Computed values

rev-vdW-DF2 predicts that an ordered monolayer of the amine C4H11N (R-NH2 → RNH2*, R = butyl) on bare CoSi2(111), ending in a Si-Co-Si trilayer (4.1 molecules per nm², 2 per cell) (remark: not checked against measurements) has a work function of the uncoated surface of 5.32 eV.

HSE06 on r2SCAN geometries predicts that an In atom (bonded to 6 O; 3.73 Å from the defect) at an O vacancy (charge +2; the missing O was bonded to 2 In, 1 Ga and 1 Zn; nearest metals Zn at 2.3 Å, Ga at 2.3 Å, In at 2.4 Å, In at 2.4 Å and Zn at 3.7 Å) in amorphous InGaZnO4 cooled from the melt at 3 K/ps (remark: such values missed their lab check, which had only other elements; a learned potential made the glass) has a quadrupole coupling C_Q of ¹¹⁵In of -285 MHz.